* ZrO<sub>2</sub> (space group No. 29), point defect Ge<sub>Zr</sub>: DD-RSH-CAM (-2/0) CTL above the VBM 4.55 eV, (-2/0) CTL below the CBM 1.91 eV
* a-Si<sub>3</sub>N<sub>4</sub> (4.3 F nm⁻², 4.3 NH nm⁻²), etch step (*N)2SiF2 + CF4(g) → (*N)SiF3 + *N(CF3) (CF4 breaking the Si-N back bond; once the site has reacted with 1 HF), cleavage of the 1.72 Å bond of the Si initially coordinated by F at 1.58 and 1.58 Å and N at 1.72 and 1.74 Å, cell area 1.16 nm²: r2SCAN+rVV10 (remark: its edge-sharing tetrahedra may be unusually reactive; one patch of a glass that a learned potential made; one site of one small amorphous model; the surface is metastable, as it has a lower form) length of the newly formed Si–F bond in the product 1.57 Å, length of the newly formed N–C bond in the product 1.40 Å